Computed values

According to r2SCAN ΔSCF on r2SCAN+rVV10 geometries, an O atom (bonded to C and Si, and to Si of the surface; O-C 1.44 Å, O-Si 1.92 Å, O-surface Si 1.75 Å) of intact adsorbed Si(nPr)(OMe)3 on dehydrated a-SiO2 (strained, exposed Si sites, 1.4 free OH nm⁻²) (coverage 0.69 per nm²) (remark: not checked against measurements; one small patch, and a learned potential made the glass; the surface is metastable, as it has a lower form) has a core-level O 1s binding-energy shift (relative to O bonded to C and Si in gaseous Si(nPr)(OMe)3) of 1.58 eV, an initial-state part of the O 1s shift (relative to O bonded to C and Si in gaseous Si(nPr)(OMe)3) of 2.60 eV and a final-state (screening) part of the O 1s shift (relative to O bonded to C and Si in gaseous Si(nPr)(OMe)3) of -1.02 eV.
At the r²SCAN level, beryllium at the carbon position in β-carborundum (neutral, 2 unpaired electrons) shows a shortest Be–Si interatomic distance of 2.02 angstrom, a spring constant for stretching between beryllium and the closest silicon atom of 9.4 eV/Å², a 2nd to 3rd shortest Be–Si interatomic distance of 2.04 angstrom, a Be–Si stretching force constant for the 2nd to 3rd nearest Si atoms of 8.6 eV/Å², a 4th shortest Be–Si interatomic distance of 2.06 angstrom and a Be–Si stretching force constant for the 4th nearest Si atom of 8.6 eV/Å².
At the r2SCAN ΔSCF on r2SCAN+rVV10 geometries level, an N atom (bonded to O, and to 3 Ru of the surface) of intact adsorbed NO on clean (0001) surface of ruthenium (coverage 0.99 per nm²) (remark: not checked against measurements) shows a shift in N 1s core ionisation energy (binding energy plus adsorbate-free surface work function) relative to nitrogen attached to 3 H in NH3 gas of -0.69 eV, an initial-state N 1s binding energy shift (vs. N bound to 3 H in gaseous NH3, work function of the adsorbate-free surface added) of 4.81 eV and a final-state (FS) term of the N 1s CLS (ref. N bound to 3 H in NH3 gas, adsorbate-free surface WF added) of -5.50 eV.
According to r²SCAN, an O atom (bonded to 1 In, 1 Ga and 2 Zn; 2.44 Å from the defect) at an O vacancy holding two H (charge 0; as two H on metals; the missing O was bonded to 2 In, 1 Ga and 1 Zn; nearest metals Ga at 1.7 Å, Zn at 2.1 Å, In at 2.5 Å, In at 2.8 Å and Ga at 2.9 Å) in reduced-density amorphous InGaZnO4 (ρ = 5.53 g cm⁻³) (remark: such values missed their lab check; a learned potential made the glass) has a ¹⁷O quadrupole coupling C_Q (eQV_zz/h) of -3.19 MHz and a quadrupolar asymmetry parameter ηQ of 0.89.
At the ωB97M-V//ωB97X-D3(BJ) level, gaseous AsFBr (name: bromofluoroarsenic) (remark: a ground state's spin is unsure) shows an As 4p character of the excess-electron orbital in the relaxed anion of 87 %, a Br 4p character of the excess-electron orbital in the relaxed anion of 6 %, a F 2p character of the excess-electron orbital in the relaxed anion of 5 % and a root-mean-square radius of the excess electron's orbital at the optimized anion geometry of 1.8 angstrom.
According to DD-PBE0, interstitial O in amorphous In-Ga oxide (In:Ga = 3:1) (at a site where it rests at charge 0 as a peroxide ion, with O bonded to In at 2.18 Å, In at 2.20 Å, In at 2.37 Å, and O bonded to Ga at 2.14 Å, In at 2.19 Å, Fermi level at the conduction band minimum, against ½O2) (remark: a learned potential made the glass; not checked against measurements, and a related check on crystals missed; a single hole may be bound too weakly; one site in one model) has a defect formation energy E^f[X^q] for q = -1 of 0.99 eV.
According to LC-ωPBE-D3(BJ)/SMD//B3LYP-D4, aqueous-phase scission of the yttrium–oxygen bond in Y(OH)2(H2O)-OY(OH)2(H2O) (a molecular model for Y2O3) by the HF2⁻ ion (3 further explicit waters, etchant at 1 mol/L, a path on which the metal first binds the new group) (remark: this method missed its lab check; the change with temperature is unreliable; the metal has fewer neighbors than in many solids, so may react far more easily than its film; the metal may hold too few waters; ωB97M-V's barriers on metals are below measured ones; forms with a further bridge, which can be much lower, were left out) has a per-bond log10 TST rate (rate in s⁻¹) for 1 M etchant at T = 80 °C of 6.7.
According to r²SCAN, the P impurity at a coherent Rh(111)–Ru(0001) interface (one solute atom per 0.75 nm², matched at 1:1 surface cells, rotated by 0°, Ru strained by -0.6% and -0.6%) (remark: not checked against measurements; an idealized interface, with no sites tried inside the Ru; the host has moments that may be an artifact; the conductor would break within itself first) has a ΔE_seg (free surface) for a solute moving from a bulk Rh substitutional site onto the Rh fracture surface, negative if bound of -1.88 eV.